Within ωB97X-D3(BJ), gaseous CCl2I2⁻ (doublet, anion of: dichlorodiiodomethane) is found to have an I–C–I interatomic angle of 108 °.